Simulation summary

gaseous Cr(acac)3, name: tris(acetylacetonato)chromium / binary-encounter-Bethe (BEB) theory on G0W0 levels//ωB97X-D3(BJ) (remark: not checked against measurements) / total electron-impact ionization cross section at 70 eV 52.7 Å² / total electron-impact ionization cross section at 100 eV 52.2 Å² / total electron-impact ionization cross section at 200 eV 42.6 Å² / total electron-impact ionization cross section at 500 eV 25.7 Å² / total electron-impact ionization cross section at 1000 eV 15.7 Å²